| Compound | Theory | Remark | Result |
|---|---|---|---|
| Al₂₂.₄Na₁₀.₄P₄.₆Si₄.₁O₅₈.₅ glass | r2SCAN+rVV10 | a learned potential made the glass | mean Born effective charge of aluminum 2.61 e; mean Born effective charge of sodium 1.10 e; mean Born effective charge of oxygen -1.67 e; mean Born effective charge of phosphorus 3.36 e; mean Born effective charge of silicon 3.07 e |
| Ti₂₂.₈Pb₁₅.₈O₆₁.₄ glass | r2SCAN+rVV10 | a learned potential made the glass | mean Born effective charge of oxygen -2.64 e; mean Born effective charge of lead 3.28 e; mean Born effective charge of titanium 4.82 e |
| Nb₁₇.₆Si₁₀.₆Ti₂.₁O₆₉.₆ glass | r2SCAN+rVV10 | a learned potential made the glass | mean Born effective charge of niobium 5.74 e; mean Born effective charge of oxygen -2.18 e; mean Born effective charge of silicon 3.85 e; mean Born effective charge of titanium 4.64 e |
| Si₂₆.₂Ca₁₃.₅O₄₈.₈N₁₁.₄ glass | r2SCAN+rVV10 | a learned potential made the glass | mean Born effective charge of calcium 2.38 e; mean Born effective charge of nitrogen -2.14 e; mean Born effective charge of oxygen -1.82 e; mean Born effective charge of silicon 3.10 e |
| Si₃₂.₆La₅.₆Al₂O₂₆.₃N₃₃.₅ glass | r2SCAN+rVV10 | a learned potential made the glass | mean Born effective charge of aluminum 2.80 e; mean Born effective charge of lanthanum 4.00 e; mean Born effective charge of nitrogen -2.38 e; mean Born effective charge of oxygen -2.03 e; mean Born effective charge of silicon 3.22 e |
| GeAsTe glass (atomic ratio Ge:As:Te = 22:31:47) | r2SCAN+rVV10 | a learned potential made the glass | mean Born effective charge of arsenic 0.23 e; mean Born effective charge of germanium 2.00 e; mean Born effective charge of tellurium -1.15 e |
| Si₂₁.₉K₁₂.₁B₆.₅O₅₉.₅ glass | r2SCAN+rVV10 | a learned potential made the glass | mean Born effective charge of boron 2.06 e; mean Born effective charge of potassium 1.17 e; mean Born effective charge of oxygen -1.57 e; mean Born effective charge of silicon 3.02 e |
| Zr₁₅.₇Hf₉Ta₇.₄O₆₇.₉ glass | r2SCAN+rVV10 | a learned potential made the glass | mean Born effective charge of hafnium 5.14 e; mean Born effective charge of oxygen -2.54 e; mean Born effective charge of tantalum 5.88 e; mean Born effective charge of zirconium 5.19 e |
| amorphous Zn56Si30Sn14 oxide | r2SCAN+rVV10 | a learned potential made the glass | mean Born effective charge of oxygen -1.86 e; mean Born effective charge of silicon 3.21 e; mean Born effective charge of tin 3.79 e; mean Born effective charge of zinc 2.12 e |
| amorphous Zr50Hf27La23 oxide | r2SCAN+rVV10 | a learned potential made the glass | mean Born effective charge of hafnium 5.00 e; mean Born effective charge of lanthanum 4.29 e; mean Born effective charge of oxygen -2.59 e; mean Born effective charge of zirconium 5.08 e |
| Si₁₇.₈Bi₁₃.₉Hf₃.₉O₆₄.₃ glass | r2SCAN+rVV10 | a learned potential made the glass | mean Born effective charge of bismuth 3.91 e; mean Born effective charge of hafnium 4.74 e; mean Born effective charge of oxygen -2.09 e; mean Born effective charge of silicon 3.46 e |
| amorphous Si67La19Al14 oxide | r2SCAN+rVV10 | a learned potential made the glass | mean Born effective charge of aluminum 2.74 e; mean Born effective charge of lanthanum 3.82 e; mean Born effective charge of oxygen -1.78 e; mean Born effective charge of silicon 3.23 e |